Simulation summary

Task: estimate the hybrid DFT (HSE06) result for the (110) Rb₂Te₅ surface (No. 12) (20.2 Å film).
Answer: EA 2.57 eV

Q: What does hybrid DFT (HSE06) give for the (010) Ca₂MgWN₄ surface (No. 31) (12.8 Å film)?
A: The EA is 1.16 eV.